TiMo7 [C2/m], -2% uniaxial strain along [001]
functional: PET-OMAD-S (machine-learned potential)
E(ε) − E(0): 3.628 meV atom⁻¹
uniaxial normal stress (compression negative): -4.044 GPa

Cu2OSe [P-4m2], +1.6% biaxial strain in the (001) plane, other dimensions held
functional: PET-OMat-S (machine-learned potential)
E(ε) − E(0): 4.187 meV atom⁻¹
average in-plane stress (σxx + σyy)/2 (tensile > 0): 2.655 GPa

Zn2SrSb2 [No. 164], under uniaxial strain of +3% in the [11-20] direction, other dimensions fixed
functional: r2SCAN
E(ε) − E(0): 6.345 meV atom⁻¹
uniaxial normal stress (compression negative): 2.625 GPa

PdCo4Fe5 [No. 123], +0.5% isotropic strain within the (001) plane
functional: EAM (force field)
remark: doubtful: it relaxed to a cell whose proportions differ from the given one's by over 8%
E(ε) − E(0): 0.196 meV atom⁻¹
average in-plane stress (σxx + σyy)/2 (tensile > 0): 0.560 GPa

Pb2ZrSnO6 [I4mm], +1% biaxial strain in the (001) plane
functional: LDA
E(ε) − E(0): 2.415 meV atom⁻¹
average in-plane stress (σxx + σyy)/2 (tensile > 0): 2.792 GPa

MgZn2O3 [Cmc21], -3% biaxial strain in the (001) plane
functional: rigid-ion Morse (force field)
E(ε) − E(0): 12.53 meV atom⁻¹
average in-plane stress (σxx + σyy)/2 (tensile > 0): -5.974 GPa

orthorhombic Ti2La2O7 [No. 36], shear strain of +2.4% between the [010] and [100] directions
functional: r2SCAN
E(ε) − E(0): 1.738 meV atom⁻¹
tangential stress: 1.816 GPa

MoSe2, two-dimensional (2D) nanosheet, both in-plane lattice constants changed by +1.5%
functional: PBE
E(ε) − E(0): 5.519 meV atom⁻¹
mean in-plane 2D stress (positive = tensile): 1.898 N/m

InScN2 [No. 166], uniaxial [0001] strain of -1.5%
functional: MACE-MPA-0 (machine-learned potential)
E(ε) − E(0): 2.086 meV atom⁻¹
uniaxial normal stress (compression negative): -3.699 GPa

GaLuO3 [No. 194], +0.5% isotropic strain within the (0001) plane
functional: LDA
remark: doubtful: it includes the strain energy of another functional's geometry
E(ε) − E(0): 1.386 meV atom⁻¹

GaAl3As4 [No. 215], +3% isotropic strain within the (111) plane
functional: r2SCAN
remark: doubtful: it includes the strain energy of another functional's geometry
E(ε) − E(0): 36.44 meV atom⁻¹

bcc Fe [No. 229], +3% equibiaxial strain in (001), other strain components zero
functional: EAM (force field)
E(ε) − E(0): 24.87 meV atom⁻¹
average in-plane stress (σxx + σyy)/2 (tensile > 0): 10.78 GPa

rock-salt TiN, +2% isotropic strain within the (110) plane
functional: MEAM (force field)
E(ε) − E(0): 13.11 meV atom⁻¹
average in-plane stress (σxx + σyy)/2 (tensile > 0): 10.65 GPa

In4PSb3 [Cm], +2.4% biaxial strain in the (010) plane
functional: PBEsol
E(ε) − E(0): 10.29 meV atom⁻¹
average in-plane stress (σxx + σyy)/2 (tensile > 0): 2.081 GPa

WV [No. 65], +2% isotropic strain within the (001) plane
functional: PBE
remark: doubtful: it includes the strain energy of another functional's geometry
E(ε) − E(0): 0.629 meV atom⁻¹

GaScO3 [No. 8], -1.6% isotropic strain within the (010) plane
functional: PBE
E(ε) − E(0): 5.846 meV atom⁻¹
average in-plane stress (σxx + σyy)/2 (tensile > 0): -5.106 GPa

Sb2SeTe2, two-dimensional (2D) nanosheet, both in-plane lattice constants changed by +0.8%
functional: PBEsol
E(ε) − E(0): 0.888 meV atom⁻¹
mean in-plane 2D stress (positive = tensile): 0.636 N/m

NbAlPb2O6 [No. 123], uniaxial [110] strain of +3%
functional: PET-MAD-S 1.6 (machine-learned potential)
E(ε) − E(0): 8.447 meV atom⁻¹
uniaxial normal stress (compression negative): 7.335 GPa

Co3GdB2 [No. 191], uniaxial [0001] strain of -3%
functional: SevenNet-l3i5 (machine-learned potential)
E(ε) − E(0): 3.427 meV atom⁻¹
uniaxial normal stress (compression negative): -3.241 GPa

InCo2Sb [No. 4], uniaxial [001] strain of -0.75%
functional: r2SCAN
E(ε) − E(0): 0.356 meV atom⁻¹
uniaxial normal stress (compression negative): -0.869 GPa

BiSbSeTe2 [R3m], +0.75% biaxial strain in the (0001) plane
functional: PET-OMAD-S+D3(BJ) (machine-learned potential)
E(ε) − E(0): 0.505 meV atom⁻¹
average in-plane stress (σxx + σyy)/2 (tensile > 0): 0.384 GPa

Sc7YN8 [No. 10], -1.5% isotropic strain within the (001) plane
functional: revPBE
E(ε) − E(0): 7.534 meV atom⁻¹
average in-plane stress (σxx + σyy)/2 (tensile > 0): -6.820 GPa

rhombohedral TiBaO3, uniaxial [0001] strain of -3%
functional: PBEsol
E(ε) − E(0): 9.546 meV atom⁻¹
uniaxial normal stress (compression negative): -8.110 GPa

AlGa6N3As4 [No. 160], +1% isotropic strain within the (0001) plane
functional: SevenNet-l3i5+D3(BJ) (machine-learned potential)
E(ε) − E(0): 1.523 meV atom⁻¹
average in-plane stress (σxx + σyy)/2 (tensile > 0): 1.383 GPa

HgCdBr4 [No. 115], +1% isotropic strain within the (001) plane
functional: PBE+D3(BJ)
E(ε) − E(0): 0.307 meV atom⁻¹
average in-plane stress (σxx + σyy)/2 (tensile > 0): 0.170 GPa

MgCd3ZnTe5 [Cm], -2% biaxial strain in the (001) plane
functional: SevenNet-l3i5 (machine-learned potential)
E(ε) − E(0): 4.062 meV atom⁻¹
average in-plane stress (σxx + σyy)/2 (tensile > 0): -0.951 GPa

thortveitite-type Cd2As2O7, uniaxial [001] strain of -3.6%
functional: MACE-MPA-0 (machine-learned potential)
E(ε) − E(0): 4.201 meV atom⁻¹
uniaxial normal stress (compression negative): -2.450 GPa

Nb2KRbO6 [No. 123], uniaxial [001] strain of +1.6%
functional: PBEsol
E(ε) − E(0): 3.670 meV atom⁻¹
uniaxial normal stress (compression negative): 5.628 GPa

ZnCNi3 [Pm-3m], +1% biaxial strain in the (001) plane
functional: MACE-MPA-0 (machine-learned potential)
E(ε) − E(0): 2.290 meV atom⁻¹
average in-plane stress (σxx + σyy)/2 (tensile > 0): 3.404 GPa

AlGaCr4C2 [No. 187], +0.5% isotropic strain within the (0001) plane
functional: PET-MAD-S 1.6 (machine-learned potential)
E(ε) − E(0): 0.709 meV atom⁻¹
average in-plane stress (σxx + σyy)/2 (tensile > 0): 2.010 GPa

GaAlN2 [No. 123], under uniaxial strain of +1% in the [110] direction, other dimensions fixed
functional: PBE+D3(BJ)
E(ε) − E(0): 1.064 meV atom⁻¹
uniaxial normal stress (compression negative): 3.758 GPa

AuTe2I [No. 51], uniaxial [010] strain of -2.4%
functional: r2SCAN
E(ε) − E(0): 4.400 meV atom⁻¹
uniaxial normal stress (compression negative): -1.875 GPa